{"compound": "MgScRhIn3", "space_group": "Pmma", "system": "Ta dopant on a Sc site (TaSc), on 1 of 4 sublattice sites", "method": "HISS", "DOS near E_F (about ±0.4 eV) [states/eV per atom]": 0.245}
{"compound": "SrBiAs", "space_group": "Cmcm", "system": "neutral Bi vacancy defect (VBi), 30-atom supercell", "method": "r2SCAN", "remark": "doubtful: the cells may differ in a second way, such as a distortion that only some of them made, so their differences needn't come from the stated change", "DOS near E_F (about ±0.4 eV) [states/eV per atom]": 0.363}
{"compound": "pentaniobium trisilicide (Nb5Si3)", "space_group": "Fmmm", "method": "vdW-DF-cx", "DOS near E_F (about ±0.4 eV) [states/eV per atom]": 0.416}
{"compound": "MgSc2Co", "space_group": "P4/mmm", "system": "Zr dopant on a Sc site (ZrSc), on 1 of 16 sublattice sites", "method": "PBEsol", "DOS near E_F (about ±0.4 eV) [states/eV per atom]": 0.807, "spin polarization around the Fermi energy [%]": -0.85, "total spin moment m_s of the cell [Bohr magnetons]": 4.3, "maximum local spin moment [Bohr magnetons]": 0.632}
{"compound": "Y3Pt2AgIn3", "space_group": "P31m", "system": "neutral In self-interstitial (In_i), 27-atom supercell", "method": "r2SCAN-L", "DOS near E_F (about ±0.4 eV) [states/eV per atom]": 0.419}
{"compound": "Ca2Mg3Zn", "space_group": "R-3m", "system": "neutral Mg vacancy, 24-atom cell", "method": "BEEF-vdW", "DOS near E_F (about ±0.4 eV) [states/eV per atom]": 0.678}
{"compound": "Ta2NbRh2Co7", "space_group": "P4mm", "system": "neutral Nb vacancy, 48-atom cell", "method": "r2SCAN", "DOS near E_F (about ±0.4 eV) [states/eV per atom]": 0.982}
{"compound": "Ta2Mo3", "space_group": "R-3m", "method": "MS-PBEl", "DOS near E_F (about ±0.4 eV) [states/eV per atom]": 0.494}
{"compound": "SrLaIr4Ge4", "space_group": "P4/mmm", "method": "r2SCAN-L", "DOS near E_F (about ±0.4 eV) [states/eV per atom]": 0.379}
{"compound": "Sc4AsSe3", "space_group": "I4/mmm", "system": "Si dopant on an As site (SiAs), on 1 of 4 sublattice sites", "method": "PBEsol", "DOS near E_F (about ±0.4 eV) [states/eV per atom]": 0.467}
{"compound": "MgSc4Ag5", "space_group": "P4/mmm", "system": "Hf dopant on a Sc site (HfSc) (site 2 of 2), on 1 of 16 sublattice sites", "method": "r2SCAN", "DOS near E_F (about ±0.4 eV) [states/eV per atom]": 0.760}
{"compound": "2H-niobium diselenide", "system": "I dopant on a Se site (ISe), on 1 of 16 sublattice sites", "method": "r2SCAN+D3(BJ)", "remark": "doubtful: the cells may differ in a second way, such as a distortion that only some of them made, so their differences needn't come from the stated change", "DOS near E_F (about ±0.4 eV) [states/eV per atom]": 0.555}
{"compound": "UFe8Al4", "space_group": "C2/m", "method": "MS0", "remark": "doubtful", "DOS near E_F (about ±0.4 eV) [states/eV per atom]": 0.762, "spin polarization around the Fermi energy [%]": -27.77, "maximum local spin moment [Bohr magnetons]": 2.250}
{"compound": "La5Ga2Sn", "space_group": "I4/mcm", "system": "neutral La vacancy defect (VLa) (6-fold site), 32-atom supercell", "method": "r2SCAN", "DOS near E_F (about ±0.4 eV) [states/eV per atom]": 0.902}
{"compound": "VPt14Zn", "space_group": "P4/mmm", "system": "neutral Pt vacancy defect (Va_Pt) (site 1 of 5), 32-atom supercell", "method": "HSE06", "DOS near E_F (about ±0.4 eV) [states/eV per atom]": 0.772}
{"compound": "SrMg4Y3", "space_group": "P4/mmm", "method": "r2SCAN+SOC", "DOS near E_F (about ±0.4 eV) [states/eV per atom]": 0.928}
{"compound": "Sr2Pd3P3", "space_group": "Immm", "method": "HSE06", "DOS near E_F (about ±0.4 eV) [states/eV per atom]": 0.230}
{"compound": "HfZrV4", "space_group": "F-43m", "system": "neutral vanadium vacancy defect (Va_V), 24-atom supercell", "method": "HSEsol+SOC", "DOS near E_F (about ±0.4 eV) [states/eV per atom]": 1.304}
{"compound": "Ba3AgSb2O9", "space_group": "P-3m1", "system": "neutral antisite Ag on the Sb sublattice (AgSb), 45-atom supercell", "method": "LDA", "remark": "doubtful: a missing or small moment may come from starting with too little spin, or none", "DOS near E_F (about ±0.4 eV) [states/eV per atom]": 0.387}
{"compound": "Sr2Zn4Ga3Ge", "space_group": "C222", "system": "In substituting for Ga (4-fold site), 1 in 9", "method": "PBEsol", "DOS near E_F (about ±0.4 eV) [states/eV per atom]": 0.353}
{"compound": "YIr2", "space_group": "P63/mmc", "system": "Ta dopant on an Y site (TaY), with 25% tantalum", "method": "r2SCAN", "DOS near E_F (about ±0.4 eV) [states/eV per atom]": 0.644}
{"compound": "Mg3La3Ir2Au", "space_group": "P31m", "system": "neutral La vacancy defect (VLa), 27-atom supercell", "method": "r2SCAN", "DOS near E_F (about ±0.4 eV) [states/eV per atom]": 0.540}
{"compound": "Zr5Te4", "space_group": "I4/m", "system": "Ru dopant on a Zr site (RuZr) (12-fold site), on 1 of 15 sublattice sites", "method": "vdW-DF3-opt2", "DOS near E_F (about ±0.4 eV) [states/eV per atom]": 0.673}
{"compound": "Y4RhNi", "space_group": "C2/c", "method": "HSEsol", "DOS near E_F (about ±0.4 eV) [states/eV per atom]": 0.820}